O vacancy near the interface of HfO2/SiO2 on Si(110), 1.9 Å into the amorphous SiO2 from interface 1, the upper (110) face of Si against SiO2, at a site bonded to 2 Si, Fermi level at the VBM of Si, against O2 molecules; HISS (remark: one site in one model; a nearby site is lower; a lower state of another sort isn't counted; not checked against measurements); E_f (q = +1): 5.87 eV
pristine Ru(0001), gain peak (mostly the symmetric C-H stretch of CH3 bonded to N) in the infrared difference spectrum (after less before, reacting groups only, field normal to the surface, 20 cm-1 line width) of the step Hf(NMe2)4 → Hf(NMe2)3* + NMe2*, slab model with a cell area of 1.0 nm²; r2SCAN+rVV10 (remark: not checked against measurements; the product may have lower forms); increase in IIR per cell, reported as one line of the same peak amplitude: 55 km/mol
amorphous Ga-Zn oxide (Ga:Zn = 5:1), O atom (bonded to 2 Ga and 1 Zn; 3.97 Å from the defect) at an O vacancy (charge +2; the missing O was bonded to 2 Ga and 2 Zn; nearest metals Ga at 2.2 Å, Ga at 2.4 Å, Zn at 2.5 Å, Zn at 2.8 Å and Ga at 3.4 Å); LAK on r2SCAN geometries (remark: such values missed their lab check; a learned potential made the glass); ¹⁷O quadrupole coupling C_Q (eQV_zz/h): 4.85 MHz
rhombohedral LaAlO3 in R-3c, interstitial F, in the lowest form on its migration path; DFT (PBEsol) (remark: rough, as the host's stress is far from linear; depends on the cell's size; a rival form or path lies close; not checked against measurements); relaxation volume in charge state +1 with the Fermi level at the valence band maximum: 13.8 Å3; relaxation volume ΔV_rel of the +1 charge state, Fermi energy at the conduction band edge: 12.6 Å3